Crystal & Method & Remark & Result \\
\hline
orthorhombic Ba5Sb4(100)/cubic ScAuSn(100) interface & r²SCAN+rVV10 with HSE06 band edges & - & valence band discontinuity ΔE_v (positive if higher in Ba5Sb4) -0.590 eV; conduction band discontinuity ΔE_c (positive if higher in Ba5Sb4) -0.0319 eV \\
anosovite-type Ta3N5(110)/zircon-type ZrSiO4(110) interface & r²SCAN+rVV10 with HSE06 band edges & - & valence band discontinuity ΔE_v (positive if higher in Ta3N5) 2.87 eV; conduction band discontinuity ΔE_c (positive if higher in Ta3N5) -1.38 eV \\
orthorhombic SrN6(011)/cubic InP(110) interface & r²SCAN+rVV10 with HSE06 band edges & - & valence band discontinuity ΔE_v (positive if higher in SrN6) -2.10 eV; conduction band discontinuity ΔE_c (positive if higher in SrN6) 1.43 eV \\
cubic ZnSe2(100)/tetragonal NiF2(110) interface & r²SCAN+rVV10 with HSE06 band edges & - & valence band discontinuity ΔE_v (positive if higher in ZnSe2) 2.83 eV; conduction band discontinuity ΔE_c (positive if higher in ZnSe2) -1.51 eV \\
I4/mmm Sr4P2O(101) on R-3c Al2O3(0001) & r²SCAN+rVV10 with HSE06 band edges & - & valence band discontinuity ΔE_v (positive if higher in Sr4P2O) 2.59 eV; conduction band discontinuity ΔE_c (positive if higher in Sr4P2O) -3.70 eV \\
trigonal La2O3(0001)/tetragonal Ba2HfS4(001) interface & r²SCAN+rVV10 with HSE06 band edges & - & valence band discontinuity ΔE_v (positive if higher in La2O3) -1.11 eV; conduction band discontinuity ΔE_c (positive if higher in La2O3) 2.54 eV \\
Fm-3m Li2S(110) on Immm LiC(112), fit 3 & r²SCAN+rVV10 with HSE06 band edges & - & valence band discontinuity ΔE_v (positive if higher in Li2S) 1.10 eV; conduction band discontinuity ΔE_c (positive if higher in Li2S) 0.784 eV \\
monoclinic Te2O5(10-1)/SiC(110) [F-43m] interface & r²SCAN+rVV10 with HSE06 band edges & - & valence band discontinuity ΔE_v (positive if higher in Te2O5) -0.898 eV; conduction band discontinuity ΔE_c (positive if higher in Te2O5) 0.213 eV \\
cubic BaZrO3(100)/tetragonal Rb2HgO2(001) interface & r²SCAN+rVV10 with HSE06 band edges & - & valence band discontinuity ΔE_v (positive if higher in BaZrO3) 1.08 eV; conduction band discontinuity ΔE_c (positive if higher in BaZrO3) 2.36 eV \\
I4/mmm Ba2ZrS4(001) on F-43m AlP(100) & r²SCAN+rVV10 with HSE06 band edges & - & valence band discontinuity ΔE_v (positive if higher in Ba2ZrS4) -1.31 eV; conduction band discontinuity ΔE_c (positive if higher in Ba2ZrS4) -2.21 eV \\
Fm-3m Na2S(111) on Fd-3m Si(111) & r²SCAN+rVV10 with HSE06 band edges & - & valence band discontinuity ΔE_v (positive if higher in Na2S) -2.39 eV; conduction band discontinuity ΔE_c (positive if higher in Na2S) 0.0765 eV \\
cubic ScPtSb(100)/cubic Ge(100) interface & r²SCAN+rVV10 with HSE06 band edges & - & valence band discontinuity ΔE_v (positive if higher in ScPtSb) 0.117 eV; conduction band discontinuity ΔE_c (positive if higher in ScPtSb) 0.223 eV \\
cubic perovskite KMgH3(110)/tetragonal SnO2(110) interface, fit 2 & r²SCAN+rVV10 with HSE06 band edges & - & valence band discontinuity ΔE_v (positive if higher in KMgH3) 1.64 eV; conduction band discontinuity ΔE_c (positive if higher in KMgH3) 2.40 eV \\
R-3m RbSmS2(10-11) on I-42d CuInS2(110) & r²SCAN+rVV10 with HSE06 band edges & 4f levels left out & valence band discontinuity ΔE_v (positive if higher in RbSmS2) -0.657 eV; conduction band discontinuity ΔE_c (positive if higher in RbSmS2) 1.24 eV \\
P21/m TiS3(10-1) on Fm-3m NaF(100) & r²SCAN+rVV10 with HSE06 band edges & - & valence band discontinuity ΔE_v (positive if higher in TiS3) 3.13 eV; conduction band discontinuity ΔE_c (positive if higher in TiS3) -4.62 eV \\
pyrochlore Gd2Ti2O7(110)/cubic ZrO2(110) interface & r²SCAN+rVV10 with HSE06 band edges & 4f levels left out & valence band discontinuity ΔE_v (positive if higher in Gd2Ti2O7) -0.562 eV; conduction band discontinuity ΔE_c (positive if higher in Gd2Ti2O7) -1.07 eV \\
trigonal BaMg2Bi2(0001)/hexagonal MoSe2(0001) interface & r²SCAN+rVV10 with HSE06 band edges & - & valence band discontinuity ΔE_v (positive if higher in BaMg2Bi2) 1.51 eV; conduction band discontinuity ΔE_c (positive if higher in BaMg2Bi2) 0.682 eV \\
orthorhombic SrCaSi(101)/tetragonal RbAlF4(100) interface & r²SCAN+rVV10 with HSE06 band edges & - & valence band discontinuity ΔE_v (positive if higher in SrCaSi) 7.76 eV; conduction band discontinuity ΔE_c (positive if higher in SrCaSi) -1.05 eV \\
tetragonal AlInAs2(100) [zincblende (110)]/post-perovskite CaPtO3(110) interface & r²SCAN+rVV10 with HSE06 band edges & - & valence band discontinuity ΔE_v (positive if higher in AlInAs2) -0.0549 eV; conduction band discontinuity ΔE_c (positive if higher in AlInAs2) -1.77 eV \\
chalcopyrite AgInTe2(001)/cubic BaSnO3(100) interface & r²SCAN+rVV10 with HSE06 band edges & - & valence band discontinuity ΔE_v (positive if higher in AgInTe2) 2.35 eV; conduction band discontinuity ΔE_c (positive if higher in AgInTe2) 0.562 eV \\
tetragonal Cu2ZnGeSe4(001)/kesterite-type Cu2ZnSnS4(001) interface, fit 2 & r²SCAN+rVV10 with HSE06 band edges & - & valence band discontinuity ΔE_v (positive if higher in Cu2ZnGeSe4) -0.162 eV; conduction band discontinuity ΔE_c (positive if higher in Cu2ZnGeSe4) -0.696 eV \\
trigonal Mg3Nb6O11(11-20)/cubic BaSnO3(110) interface, fit 2 & r²SCAN+rVV10 with HSE06 band edges & - & valence band discontinuity ΔE_v (positive if higher in Mg3Nb6O11) 2.84 eV; conduction band discontinuity ΔE_c (positive if higher in Mg3Nb6O11) 1.44 eV \\
trigonal BaMg2P2(0001)/trigonal MgAl2C2(0001) interface, fit 2 & r²SCAN+rVV10 with HSE06 band edges & - & valence band discontinuity ΔE_v (positive if higher in BaMg2P2) -0.547 eV; conduction band discontinuity ΔE_c (positive if higher in BaMg2P2) -1.32 eV \\
zinc-blende AgI(110)/hexagonal BN(0001) interface & r²SCAN+rVV10 with HSE06 band edges & - & valence band discontinuity ΔE_v (positive if higher in AgI) 0.502 eV; conduction band discontinuity ΔE_c (positive if higher in AgI) -2.74 eV \\